Computed values

PBE+SOC run on tetragonal Cs2InBiBr5Cl (I4mm) (remark: doubtful: it includes the strain energy of another functional's geometry) finished: mixing enthalpy with respect to Fm-3m Cs2InBiCl6 and Fm-3m Cs2InBiBr6 = 1.079 meV per atom